Computed values

Hf2LaNaO6 [P4/mmm]
functional: MACE-MPA-0 (machine-learned potential)
remark: without LO-TO splitting
highest Γ-point phonon frequency: 789 cm-1

Ba2SbVO6 [P4/mmm], FM spin arrangement
functional: HSE06 hybrid DFT
largest local spin magnetic moment μ_spin: 1.671 μB

ZnCd3SSe3 [Cm], +3% biaxial strain in (001), no Poisson relaxation
functional: DFT (PBE)
elastic strain energy: 15.27 meV per atom
average in-plane stress (tensile positive): 2.779 GPa

La2Ag2Si3O10 [I4/mmm]
functional: MACE-MPA-0 (machine-learned potential)
remark: without LO-TO splitting
highest Γ-point phonon frequency: 903 cm-1

Al2InSbAs2 [Imm2]
functional: r2SCAN meta-GGA
CBM effective mass: 0.09 mₑ

Zn3SeTe2 [Cmc21], +1.5% biaxial strain in the (001) plane
functional: PBE+D3
elastic strain energy: 3.904 meV per atom
average in-plane stress (tensile positive): 1.456 GPa

wurtzite AlN
functional: HSE06@PBE
computed E_g^dir: 5.356 eV
expt.: band gap 6.2 eV (wurtzite, 298 K)

Cu4ClI3 [Cm]
functional: GFN1-xTB (tight binding)
atomic volume: 27.5 Å³ per atom